formula, symmetry, system, theory, remark, result
(100)-cut slab of B1-AlN (Fm-3m) with 8 cationic layers and vacuum on both sides, -, "2×2 supercell, 3 H2O adsorbed on each surface per 32 Å² cell", r²SCAN+rVV10, not checked against measurements; it may have no barrier to the lower form; sensitive to the arrangement of H; only metastable, "absolute value of the vacuum-level discontinuity across the film 0.00 eV; ionization energy shift with respect to the bare film (referenced to the bulk band edge, average of both faces) 0.27 eV"
reaction Rh(acac)(cod)* → Rh(acac)* + cod* on Rh(111) precovered with 4.5 C2H5 per nm², -, "1.57 nm² cell, acac: acetylacetonate, cod: 1,5-cyclooctadiene", r²SCAN+rVV10//rev-vdW-DF2, the same calculation in rev-vdW-DF2 missed its lab check on clean surfaces' barriers; the slab's lower magnetic state isn't used, reaction barrier measured from the adsorbed reactant 2.51 eV; transition-state energy relative to the gas-phase reactant 1.49 eV
an O vacancy near the interface of SiO2 on the polar faces of GaN, -, "1.1 Å into the amorphous SiO2 from interface 2, the N face, (000-1), of GaN against SiO2, total charge 0, reaction: Si-Si + HF → Si-F + H-Si", HISS, "one path at one site in one model; more than one step, with one saddle converged; not checked against measurements", "transition-state energy, ETS, with the bare neutral site and HF in the gas phase as the energy zero 1.81 eV"
bare W(110) surface, -, "surface W atom (bonded to H and 10 W, and to C of the adsorbate; level with the adsorbate-free surface's top heavy atom; one of 2 alike) beside the adsorbed product of the step AlMe2(OiPr) → AlMe(OiPr)* + Me*, at a coverage of 0.88/nm²", RPBE ΔSCF on r²SCAN+rVV10 geometries, "its lab check passed, but had no case like this; the product may have lower forms", BE(W 4f7/2) relative to the Fermi edge with single-line experimental calibration 31.24 eV; W 4f7/2 BE shift from the substrate signal -0.15 eV
diamond cubic silicon, "Fd-3m, no. 227", "substitutional Ga dopant next to Mn in an interstitial position (Ga_Si–Mn_i), charge 0, spin 2, about Cs symmetry, nucleus: Si with 4 Si at 2.34 to 2.43 Å and 1 Mn at 2.45 Å, 2.45 Å from the atom with the most spin", PBEsol on HSE06 geometries, the isotropic part lacks core polarization, Si-29 contact hyperfine constant 12.0 MHz; ²⁹Si dipolar hyperfine coupling T (A∥ = a_iso + 2T) 1.27 MHz
gallium phosphide, "F-43m, no. 216", "Si_Ga at the Ga core of the 30° Shockley partial dislocation, Burgers vector 1/6⟨112⟩, line along ⟨110⟩, glide plane (111), core structure: glide set, with its core atoms paired along the line, one defect per 15.4 Å of line", HSE06 on r²SCAN geometries, not checked against measurements, "lowest-formation-energy charge state in the dislocation core, EF at midgap 1 e; most stable charge state in the bulk with the Fermi level at mid-gap 1 e"
bixbyite In2O3, Ia-3, "Si on In's site next to Ti on In's site, charge +2, C1 symmetry", HSE06 at r²SCAN's lattice, -, mean separation of the defect's silicon atom from 4 neighbouring oxygen atoms 1.687 Å
rutile tin dioxide, -, "Ir dopant on a Sn site (IrSn), charge +1, spin 1, about D2h symmetry, nucleus: Sn with 6 O at 2.06 to 2.12 Å, 3.73 Å from the atom with the most spin, mean of 4 alike", r²SCAN on HSE06 geometries, the isotropic part lacks core polarization, a_iso(¹¹⁹Sn) 18.6 MHz; anisotropic part (A∥ − a)/2 of the ¹¹⁹Sn hyperfine interaction 0.43 MHz
HfOF2 in the amorphous phase, -, "ligand transfer F* + BCl3 → Cl* + BFCl2, which hands Cl to a top Hf atom (originally bonded to 6 F), 1.39 nm^2 surface supercell", r²SCAN+rVV10, not checked against measurements; one site of one small amorphous model, "relative energy of the most stable bound configuration found, referenced to the separated reactants -1.39 eV; energy change from the most tightly bound state found to the separated products 1.05 eV"
reaction Ni(dmap)2* → Ni(dmap)* + dmap* on Ni/Si-terminated NiSi(111) precovered with 2.6 H per nm², -, "1.54 nm² cell, dmap: 1-dimethylamino-2-propoxide", harmonic transition-state theory on optB88-vdW//rev-vdW-DF2, "the same calculation in rev-vdW-DF2 missed its lab check on clean surfaces' barriers; may be too fast, as any rise to the separated fragments isn't counted", "log₁₀ of the forward rate constant kf (s⁻¹) at 200 °C 10.1; log₁₀ of the forward rate constant kf (s⁻¹) at 300 °C 10.6; log₁₀ of the forward rate constant kf (s⁻¹) at 400 °C 11.0; log10 of the reactive sticking coefficient at 300 °C, neglecting site blocking by the layer 0.0"
bare Ru(0001) surface, -, "Br atom (bonded to Si) of intact adsorbed SiBr4, at a coverage of 0.99/nm²", r²SCAN ΔSCF on r²SCAN+rVV10 geometries, "not checked against measurements; at best metastable, as a reacted form is lower", "Br 3d5/2 BE shift, initial-state part (adsorbate-free surface WF added, reference: Br bonded to Si in gas-phase SiBr4) 1.10 eV"
α-quartz SiO2(0001) with 9.7 geminal silanols per nm², -, "ordered monolayer of the aminosilane C10H12F5NSi (O-H* + R-SiMe2(NMe2) → O-SiMe2R* + HNMe2, R = pentafluorophenyl)", r²SCAN+rVV10 on rev-vdW-DF2 geometries, "not checked against measurements; a small difference, which magnifies errors; at one density or more, includes a rearrangement of the surface", ΔE_rxn per additional molecule for a coverage change from 2.44 to 3.25 nm⁻² (exothermic if negative) 0.8 eV
"CH2OH* → HCHO* + H* on η2-CuAl(001) (Al/Cu-terminated, axis convention b < c < a)", -, -, optB88-vdW//rev-vdW-DF2, not checked against measurements, energy of reaction with all species adsorbed separately -0.54 eV
reaction SiCl* → Cl* + Si* on Ni-terminated δ-Ni2Si(100) (axes b < a < c) precovered with 15.3 Si per nm², -, cell cross-section 1.05 nm^2, RPBE//rev-vdW-DF2, "the surface itself rearranges; the barrier may be too high, as the path starts above the reactants' lowest state", reaction barrier measured from the adsorbed reactant 0.93 eV
glassy GeSe2, -, "reaction Se-Se + H2S → Se-SH + H-Se of one molecule with one Se-Se bond, arithmetic mean across 3 typical bonds", rev-vdW-DF2 on r²SCAN+rVV10 geometries, "barely checked against measurements; a learned potential made the glass; probably about 0.2 eV too low, to judge by coupled cluster on molecules; many such bonds gave no path; a higher saddle may lie on the way; at some sites a higher saddle may lie on the way", E(TS) − E(free molecule) − E(empty glass) 1.07 eV; Ea (from the molecule's lowest state next to the bond) 1.39 eV
gaseous AlH3(NHMe2), -, name: (dimethylamine)trihydridoaluminium, G0W0@ωB97X-D3(BJ)//ωB97X-D3(BJ), -, "EB of occupied level 1 (numbered from the HOMO, degenerate levels grouped) 10.1 eV"
Ge DB backed by three Ge atoms near the Ge(111)/GeO2 interface, -, "1.0 Å into the Ge from interface 1, total charge 0, reaction: Ge• + H2 → Ge-H + H", r²SCAN+rVV10, "one path at one site in one model; the released atom ends up bonded, not free; may include a change elsewhere in the stack; the reactants have a lower arrangement; not checked against measurements", energy barrier from the initial state to the transition state 0.95 eV; energy of reaction (final minus initial state) 0.12 eV
beta-Ga2O3, C2/m, "Li on Ga's site next to S on O's site, charge +1, spin 1/2, on the Ga site with 4 O at a mean 1.84 Å and the O site with 3 Ga at a mean 1.91 Å, about C1 symmetry, nucleus: Ga with 5 O at 1.93 to 2.07 Å and 1 S at 2.38 Å, 2.38 Å from the atom with the most spin", PBEsol on HSE06 geometries, this charge is never the stable one, Voronoi atomic spin population ρ -0.001 electrons
4H-SiC, P63mc, "Mg on Si's site next to N on C's site, 4H polytype, charge 0, spin 1/2, on the hexagonal site of C and the quasi-cubic site of Si, about C1 symmetry, nucleus: N with 3 Si at 1.82 to 1.83 Å and 1 Mg at 2.07 Å, part of the defect, 3.48 Å from the atom with the most spin", HSE06 hybrid DFT, -, ¹⁴N HFC principal value Aii (lowest in magnitude) -0.58 MHz; ¹⁴N A-tensor eigenvalue of intermediate magnitude -0.59 MHz; A(¹⁴N) principal value (largest in magnitude) 1.12 MHz; core-polarization contribution to the ¹⁴N isotropic hyperfine coupling constant -0.46 MHz
"aqueous conversion of [As(H2PO4)2(OH)] (trigonal pyramidal, singlet, ligand bound by 2 phosphoryl O, protonated at phosphoryl O ×4) to [As(H2PO4)2(OH)(H2O)] (seesaw, singlet, ligand bound by 2 phosphoryl O, protonated at phosphoryl O ×4)", -, "balanced by liquid water; ligand, in any protonation state: phosphate", LC-ωPBE-D3(BJ)/SMD//B3LYP-D4 with no outer waters, not checked against measurements, standard ΔG at 25 °C 23.5 kJ/mol
Ir(cyclo[C(CH2CH2)CHCHCHCH])(chd) adsorbed on Ir(100), -, "chd: 1,3-cyclohexadiene", r²SCAN+rVV10//rev-vdW-DF2, "the same calculation in rev-vdW-DF2 missed its lab check; an adsorbate's ring lies on the surface, and has nearly left its metal; some starts fell apart, so it may be short-lived", "formation energy (reference species: Ir(s), CH4(g), H2(g)) 10.02 eV"
single interstitial K atom in a-SnO2, -, midgap Fermi level, PBEsol on r²SCAN geometries, not checked against measurements; a learned potential made the glass, q of the most stable charge state 1 e
otherwise clean Si0.75Ge0.25(001)-2×1, -, "loss peak (mostly the Si-H stretch of SiH bonded to three Si) in the infrared difference spectrum (after less before, reacting groups only, field normal to the surface, 20 cm-1 line width) of the step H* + H* → H2(g) (at the two atoms of one dimer (Si-H and Si-H)), 2.4 nm² cell", r²SCAN+rVV10, not checked against measurements; the product may have lower forms, "infrared (IR) absorption intensity lost per simulation cell, as for one line of the same height 25 km/mol"
dissociation of adsorbed SiH3N(CH3)2 into SiH2N(CH3)2* and H* on Si-terminated TaSi2(10-12) bearing 3.9 N(CH3)2 per nm², -, cell cross-section 1.53 nm^2, harmonic transition-state theory on r²SCAN+rVV10//rev-vdW-DF2, "the same calculation in rev-vdW-DF2 missed its lab check on clean surfaces' barriers; an adsorbed state may be short-lived; it may split as it lands; the layer rearranges into a higher form than its reference, and a lower one may exist; no saddle, as the path falls straight to the products; may be too fast, as any rise to the separated fragments isn't counted", log₁₀ of the forward rate constant kf (s⁻¹) at 200 °C 12.0; log₁₀ of the forward rate constant kf (s⁻¹) at 300 °C 11.6; log₁₀ of the forward rate constant kf (s⁻¹) at 400 °C 11.3
non-crystalline InGaZnO4, -, "O atom (bonded to 1 In, 1 Ga and 1 Zn; 2.62 Å from the defect) at an O vacancy holding one H (charge -1; as H on metal; the missing O was bonded to 1 In, 2 Ga and 1 Zn; nearest metals Ga at 1.5 Å, Zn at 1.7 Å, In at 2.4 Å, Ga at 2.5 Å and Ga at 2.9 Å)", r2SCAN meta-GGA, "not checked against measurements; a learned potential made the glass; it may ionize in a larger cell; metals trap two of the electrons, and in HSE06 such forms are almost never as stable as charge +1; without the cell's charged background, about 0.2 eV higher per unit of positive charge; with the core hole its sign may differ", O 1s BE shift (initial state only) vs. mean O BE of the defect-free film -0.36 eV; initial-state O 1s core-level binding energy shift relative to the same atom in the defect-free structure -0.09 eV
clean nickel (111) surface, -, "ordered monolayer of the amine C6H7N (R-NH2 → RNH2*, R = phenyl), 3.21 molecules/nm², 1 per cell", optB88-vdW on rev-vdW-DF2 geometries, not checked against measurements, monolayer formation energy per molecule from the uncoated substrate and the vapor (negative values favorable) -1.29 eV
gaseous OsOCl4, -, name: tetrachlorooxoosmium, G0W0@ωB97X-D3(BJ)//ωB97X-D3(BJ), not checked against measurements, "EB of occupied level 7 (numbered from the HOMO, degenerate levels grouped) 15.1 eV; EB of occupied level 8 (numbered from the HOMO, degenerate levels grouped) 15.3 eV; EB of occupied level 9 (numbered from the HOMO, degenerate levels grouped) 15.4 eV; EB of occupied level 10 (numbered from the HOMO, degenerate levels grouped) 16.8 eV; EB of occupied level 11 (numbered from the HOMO, degenerate levels grouped) 17.2 eV; EB of occupied level 12 (numbered from the HOMO, degenerate levels grouped) 25.3 eV"
[Fe(C6H5N3)2(H2O)4]³⁺ in aqueous solution, -, "octahedral, sextet, ligand bound by 2 ring N, protonated at ring N ×2; ligand, in any protonation state: benzotriazole", ωB97M-V/SMD//B3LYP-D4 with 12 explicit outer waters, -, total intrinsic atomic orbital (IAO) charge on the outer waters 0.83 e
amorphous In-Zn-O with In:Zn = 2:1, -, "In atom (bonded to 5 O; to 6 O without the defect; 3.01 Å from the defect) at interstitial H (charge -1; as H on metal; nearest metals In at 1.8 Å, In at 1.9 Å, In at 3.0 Å, In at 3.4 Å and Zn at 3.7 Å)", r2SCAN meta-GGA, "such values missed their lab check, which had only other elements; a learned potential made the glass; usually not the lowest form at this charge; includes a lasting rearrangement of the glass; the sign means little, as η is near 1", ¹¹⁵In nuclear quadrupole coupling constant (C_Q) -180 MHz; asymmetry parameter of the nuclear quadrupole interaction 0.94
Pb substituting for Se in free-standing monolayer 2H-MoSe2, -, -, r²SCAN+rVV10, such values missed their lab check, charge-state transition level (-/2-) referenced to the VBM 2.05 eV; charge-state transition level (-/2-) under the CBM -0.48 eV; absolute (-1/-2) transition level (vacuum level = 0) -3.53 eV
Pt(CH3)F5* → PtF5* + CH3* on Pt(111), -, -, rev-vdW-DF2, this method puts whole depositions too far uphill, energy of reaction with all species adsorbed separately 0.08 eV
Ru(C3H2O4)2(OH)(H2O)²⁻ (aq), -, "octahedral, doublet, ligand bound by 4 carboxyl O; ligand, in any protonation state: malonate", B3LYP-D4/C-PCM with 12 explicit outer waters, -, "mean coordination bond length ⟨Ru–O(carboxyl)⟩ 2.041 Å; average Ru–O(hydroxide) bond length 1.995 Å; mean Ru–O(water) bond distance 2.126 Å; number of H-bonds donated to outer-shell waters 3; hydrogen-bond number NHB (donor: outer waters, acceptor: solute) 9"